Simulation summary

SevenNet-l3i5 (machine-learned potential) gives Sr4PbS5 (#139) a Voigt–Reuss–Hill shear modulus of 26.44 GPa, a Young's modulus E in the Hill approximation of 67.30 GPa, an elastic stiffness constant C11 of 83.36 GPa, an elastic stiffness constant C12 of 42.64 GPa, an elastic stiffness constant C13 of 22.57 GPa and an elastic stiffness constant C33 of 102.4 GPa.